DFT results

1. LuSc₃Ga₂Al₂O₁₂ (R3), -1.2% axial strain in the [0001] direction: revTPSS theoretical E_g (direct) 4.489 eV
2. W₂PtAl₅ (P4/mmm): PBE V/N 15.3 Å^3/atom
3. ScCu2InO4 (P-3m1): PBE Voigt–Reuss–Hill shear modulus 39.81 GPa, Hill-averaged Young's modulus 108.1 GPa, elastic modulus C11 181.1 GPa, elastic modulus C12 67.31 GPa, elastic modulus C13 94.20 GPa
4. Sm2Ni9Zn3 (C222): PBE V/N 13.8 Å^3/atom
5. GeSi₂ (I4̄m2), -2% axial strain in the [001] direction: Tersoff (force field) V/N 20.7 Å^3/atom
6. Na2NiF6 (Fm-3m): PBEsol (remark: doubtful) m_h* (harmonic average over directions) 4.572 m0
7. Ag3Cd (Pnnm), +1% biaxial strain in the (100) plane: r2SCAN N(E) within ~0.2 eV of E_F 0.262 states/eV per atom
8. InAl₃O₆ (R3): PBE effective mass of electrons 0.37 m0
9. tetragonal WSi2 (I4/mmm): MACE-MPA-0 (machine-learned potential) energy relative to the P6222 phase -72.00 meV/atom
10. ZrVC₂ (P4/mmm): PBEsol ρ 6.365 g/cc, mean NN distance 2.190 Å, cell parameter a 3.146 Å, c-axis length 4.379 Å, avg. NN distance at the V site (6 neighbors) 2.213 Å
11. AlCoTeSe (P3m1): PET-OMat-S (machine-learned potential) V/N 19.5 Å^3/atom
12. FePtNi (P3m1), +3% (0001) biaxial strain, out-of-plane dimension fixed: optB86b-vdW N(E) within ~0.2 eV of E_F 0.997 states/eV per atom, avg. Fermi velocity v_F 3.524 10⁵ m/s, degree of spin polarisation around E_F -61.70 %, largest single-site spin moment (m_max) 2.868 Bohr magnetons, ΔE vs. the undeformed cell 33.99 meV/atom, direction-averaged in-plane stress σ_ip (positive for tension) 12.89 GPa